Simulation summary

When the O atom (of those within 4 Å) whose 1s level changes most at an O vacancy (charge 0) in amorphous In-Ga-O with In:Ga = 1:1 is calculated with r2SCAN with half a core hole (remark: such values missed their lab check; a learned potential made the glass; some sites may ionize in a larger cell; some sites aren't minima in HSE06; some sites include a lasting rearrangement of the glass), the O K-edge absorption centroid shift relative to the same atom without the defect, averaged over the 3 sites coordinated by 2 In and 2 Ga is -0.46 eV, the mean change in the first moment of the O K-edge absorption spectrum of each atom on introducing the defect, over the 3 O atoms bonded to 3 In is 0.06 eV, the O K-edge absorption centroid shift relative to the same atom without the defect, averaged over the 3 sites coordinated by 3 In and 1 Ga is -0.34 eV and the O K-edge absorption centroid shift relative to the same atom without the defect, averaged over the 5 sites coordinated by 1 In and 2 Ga is 0.02 eV.

We ran HISS on interstitial O near the interface of amorphous HfO2 on amorphous In2O3 (3.1 Å into the amorphous HfO2 from interface 1, bonded to 3 Hf at charge 0, bonded to 3 Hf at charge -2) (remark: one site in one model; a metastable level in HSE06; includes a wider rearrangement of the stack; the defect moves or rebonds away from this site; not converged with the cell's size; its depth differs with its charge; the same calculation in HSE06 missed its lab check) and found that its E(0/-1) − E_V, with E_V of amorphous In₂O₃ is 2.81 eV and its E(-1/-2) − E_V, with E_V of amorphous In₂O₃ is 1.03 eV.

When MoO2(acac)2 adsorbed on Mo(321) precovered with 5.4 Al per nm² (1.67 nm² cell, acac: acetylacetonate) is calculated with rev-vdW-DF2, the sum of net atomic Bader charges over the adsorbate is -4.26 e, the Δφ on adsorption is -0.96 eV and the highest harmonic vibrational frequency of the adsorbate is 3112 cm-1.

When Lu-doped InGaZnO₄ (R3m, 6.25% of In sites, 7.7×10²⁰ cm⁻³) (layered Ga/Zn ordering, periodically repeated neutral impurities, r2SCAN lattice of the pure host crystal, spin-orbit coupling not included) is calculated with LAK on r2SCAN geometries (remark: not checked against measurements), the CB group velocity divided by that of the pristine host, corrected for supercell folding and taken at the level one electron per impurity atom would reach is 1, the fraction of spectral weight remaining in the unfolded conduction band at the one-electron-per-dopant filling level is 98 %, the fraction of conduction-band weight on lutetium at the level one electron per dopant would fill to is 0.5 % and the conduction-band character from the original atom on the dopant site before substitution, at the one-electron-per-dopant Fermi level is 1.8 %.

When the etch step (*C)3Si• + PF5(g) → (*C)3SiF + PF4(g) (the dangling bond taking F from PF5) on (0001) face of 4H-SiC with one hydrogen atom bonded to every surface silicon atom (in-plane cell area of 0.98 nm²) is calculated with RPBE//r2SCAN+rVV10 (remark: not checked against measurements; on the hexagonally stacked one of this polytype's two terraces), the reactant adsorption energy (negative if bound) is 0.07 eV, the ΣE(isolated products) − ΣE(isolated reactants) is -1.11 eV, the ΔE_rxn from isolated reactants to adsorbed products (before desorption) is -1.06 eV and the E_des of the gaseous product is -0.05 eV.

We ran transition-state theory on r2SCAN+rVV10 on the reaction WF6 → WF5* + F* (dissociative adsorption) on clean Au(111) (surface supercell of 1.16 nm²) (remark: this method missed its lab check on barriers) and found that its log rate (base 10, s⁻¹ per free site) with the gas at 1 Torr as the initial state, at 100 °C is -20.3, its log rate (base 10, s⁻¹ per free site) with the gas at 1 Torr as the initial state, at 200 °C is -15.6, its log rate (base 10, s⁻¹ per free site) with the gas at 1 Torr as the initial state, at 300 °C is -12.5, its log rate (base 10, s⁻¹ per free site) with the gas at 1 Torr as the initial state, at 400 °C is -10.3, its log10 of the surface reaction rate constant in s⁻¹, starting from the adsorbed state, at 100 °C is -14.5 and its log10 of the surface reaction rate constant in s⁻¹, starting from the adsorbed state, at 200 °C is -8.8.

When a Si atom (bonded to 4 N at 1.70 to 1.89 Å; 2.8 Å from the defect's centre; 2.2 Å into the amorphous Si3N4 from the interface at the Ga face (0001) of GaN) at an N dangling bond (backed by two Si) (charge 0; spin moment 1 μB; 3.3 Å into the amorphous Si3N4 from the interface at the Ga face (0001) of GaN) in a stack of polar-oriented GaN with Si₃N₄ overlayers is calculated with r2SCAN ΔSCF on HSE06 geometries (remark: atoms' shifts narrowly missed their lab check; one small model of the interface; the mean of any spin-split line; the frozen core made Si's shifts 12% too large in test molecules), the Si 2p chemical shift from the average binding energy in the bulk-like region of the amorphous Si₃N₄ in the absence of the defect is 0.16 eV.

When the W-for-Ni substitution at the coincidence-type interphase boundary between (110)-oriented NiAl and (0001)-oriented Ru (1 solute per 0.93 nm², 8:15 surface unit cell match, twist angle 30°, Ru strain -0.2% and -2.2%) is calculated with r²SCAN (remark: this method missed its lab check; an idealized interface, with no sites tried inside the Ru; the conductor would break within itself first), the change in ideal work of separation per segregant atom, Rice-Wang thermodynamic model, segregant on the Ru fracture surface (negative if embrittling) is 1.16 eV and the ΔW_sep (solute on the Ru fracture surface) is 0.20 J/m2.

When an O vacancy near the interface of SiO2 on Si3N4 (model 2) (a-SiO₂ side, 1.3 Å from interface 1, site with 2 Si nearest neighbors) is calculated with HSE (remark: one site in one model), the net spin moment, q = -2 is 0.00 μB and the shortest Si–Si internuclear distance across the vacancy with defect charge q = -2 is 2.63 Å.

We ran optB88-vdW//rev-vdW-DF2 on the reaction Al(CH3CH(CH2)CH3)I2* → Al(CH3CH(CH2)CH3)I* + I* on Al-terminated D023-ZrAl3(110) (remark: the same calculation in rev-vdW-DF2 missed its lab check; no saddle was found on the path; a reactant or product has no intact minimum) and found that its energy of the highest point on the proposed path relative to the gas-phase reactant is -2.29 eV.

We ran r²SCAN on a Zn atom (bonded to 4 O and 1 H; to 4 O without the defect; 2.16 Å from the defect) at interstitial H (charge -1; as H on metal; nearest metals Zn at 1.6 Å, Zn at 1.8 Å, Zn at 2.2 Å, Zn at 3.3 Å and Zn at 3.3 Å) in amorphous In-Zn-O with In:Zn = 1:5 (remark: not checked against measurements; a learned potential made the glass; usually not the lowest form at this charge; includes a lasting rearrangement of the glass; without the cell's charged background, about 0.2 eV higher per unit of positive charge; with the core hole its sign may differ) and found that its initial-state Zn 1s core-level binding energy shift relative to the Zn average in the defect-free film is 0.06 eV and its Zn 1s BE shift (initial state only, same atom, defective minus pristine) is -0.12 eV.

We ran r²SCAN on hydrogen in an interstitial position paired with a hafnium-site vacancy in monoclinic hafnia (total spin moment of 1 μB in the 0 charge state and 0 μB in the -1 charge state) (remark: such values missed their lab check) and found that its 1D effective phonon energy ħΩ, charge 0, 0/-1 CCD is 22 meV, its E(q = -1, R_eq of q = 0) − E(q = -1, R_eq of q = -1) is 1.41 eV, its Huang–Rhys factor S for relaxation in charge state -1 from the geometry of charge state 0 is 47, its 1D effective phonon energy ħΩ, charge -1, 0/-1 CCD is 26 meV and its spectral width of the emission at T = 0 K (e⁻ capture, initial q = 0) is 0.51 eV.

When defect-free CsCl-type NiAl (uniaxial extension normal to (112), 0 K, transverse dimensions held constant, no shearing, minimal periodic cell forbids slip, + = tension) is calculated with r²SCAN, the stress along the loading direction at 18% strain is 28.2 GPa, the stress along the loading direction at 21% strain is 29.3 GPa, the stress along the loading direction at 24% strain is 29.7 GPa, the stress along the loading direction at 25.5% strain is 29.7 GPa, the stress along the loading direction at 26.25% strain is 29.7 GPa and the stress along the loading direction at 27% strain is 29.6 GPa.

When boron on a lattice site paired with boron on a lattice site in carbon (Fd3̄m, no. 227) (charge -1, spin 1/2, about D3d symmetry, nucleus: C with 4 C at 1.54 Å, 4.25 Å from the atom with the most spin, mean of 6 alike) is calculated with PBEsol on HSE06 geometries, the isotropic ¹³C hyperfine coupling constant is 0.75 MHz, the axial component b of the carbon-13 hyperfine tensor (A∥ = a + 2b) is 0.50 MHz and the Voronoi spin population of the atom is 0.003 electrons.

When the V_Ga(H)_2 defect near the interface of an Al₂O₃ overlayer on GaN(0001) (0.8 Å into the GaN from its (0001) gallium-face interface with Al₂O₃ (interface 1)) is calculated with HISS (remark: one site in one model; the defect moves or rebonds away from this site; includes a wider rearrangement of the stack; not checked against measurements), the total detachment energy of 2 H to free atoms at unchanged charge state +4 is 7.76 eV, the total detachment energy of 2 H to free atoms at unchanged charge state +3 is 7.53 eV, the total detachment energy of 2 H to free atoms at unchanged charge state +2 is 7.88 eV and the binding energy relative to 2 free H atoms (positive if bound), Fermi level at the VBM of GaN is 8.57 eV.

When outward diffusion of F at the Si-terminated tetragonal MoSi2(112) surface (the most weakly bound atom of an adsorbed layer of 9.7 F atoms/nm² (8 per cell), with the others left on the surface, from its most stable site 2.15 to 4.3 Å deep to that up to 2.15 Å deep) is calculated with RPBE + harmonic transition-state theory on rescaled rev-vdW-DF2 geometries and vibrations (remark: not checked against measurements; a whole plane shifted sideways, so it may depend on the slab's size; a lower route may have been missed), the log₁₀ rate constant (s⁻¹) at 200 °C is 7.4, the log₁₀ rate constant (s⁻¹) at 300 °C is 8.3 and the log₁₀ rate constant (s⁻¹) at 400 °C is 9.0.